Calculated properties

Within HSE06 on r2SCAN geometries, an O atom (bonded to 2 In and 1 Zn; 3.17 Å from the defect) at interstitial H (charge -1; as a hydroxyl; nearest metals Zn at 2.5 Å, Zn at 2.7 Å, In at 2.8 Å, In at 2.8 Å and In at 2.9 Å) in amorphous In-Zn oxide (In:Zn = 5:1) (remark: such values missed their lab check; a learned potential made the glass; it may ionize in a larger cell; metals trap two of the electrons, and in HSE06 such forms are almost never as stable as charge +1) is found to have a nuclear quadrupole coupling constant C_Q of ¹⁷O of 3.90 MHz.
The reaction Ag* + Cl* + Hhfac(g) → Ag vacancy + Ag(hfac)(g) + HCl(g) at a top Ag atom (originally bonded to 4 Cl) on AgCl(100) slab (A = 1.81 nm² per surface cell) was studied in RPBE//r2SCAN+rVV10 (remark: r2SCAN+rVV10 missed its lab check on which materials etch; the whole slab distorted, so it may not be the real surface), where its ΔE_rxn per atom removed (overall reaction) equals 1.46 eV.
The reaction Zr(acac)* + 3 F* → Zr vacancy + ZrF3(acac)(g) at a top Zr atom (originally bonded to 6 F; already out on the surface, 6.4 Å from its lattice site) on fluorinated m-ZrO2(-111) with 18.0 F/nm² (1.33 nm² supercell with the surface rebuilt) was studied in ωB97M-V//r2SCAN+rVV10 (remark: not checked against measurements; includes a rearrangement of the surface; the surface has many rebuilt forms, and lower ones may exist; the surface is metastable, as it has a lower form), where its E_des of the etch product equals 3.26 eV.
Within optB88-vdW//rev-vdW-DF2, the reaction SiBrCl2* → SiBrCl* + Cl* on Mo/Si-terminated tetragonal MoSi2(110) (remark: the same calculation in rev-vdW-DF2 missed its lab check) is found to have an intrinsic activation energy of the surface step, from the adsorbed reactant of 0.11 eV.